Calculated properties

compound & system & theory & remark & shortest interfacial C-Pt bond, adsorbate C to substrate Pt [angstrom] \\
\hline
Co2(CO)6(tBu-C≡C-H) on bare Pt(111) & molecular adsorption, coverage 0.94 nm⁻² & rev-vdW-DF2 & partly dissociated, with a bond stretched by over 18%; at best metastable, as a reacted form is lower in r2SCAN+rVV10 & 1.98 \\